PET-MAD-S 1.6 (machine-learned potential) gives a 2D sheet of ZrTiHf4S12 an E_mix (reference: ZrHf2S6 and TiHf2S6 sheets of the same type) of 2.508 meV per atom.